Simulation summary

Crystal, System, Method, Remark, Transition level above valence band of Si0.25Ge0.75 (+2/+1) [eV], Transition level above valence band of Si0.25Ge0.75 (+2/0) [eV]
"O vacancy close to the SiO2/Si0.25Ge0.75(001) interface, with unstrained Si0.25Ge0.75", "1.5 Å deep in the a-SiO2 layer measured from interface 1, bonded to 2 Si", DFT-r2SCAN, one site in one model; one charge is only metastable; not converged with the cell's size; the same calculation in HSE06 missed its lab check, -0.55, -1.29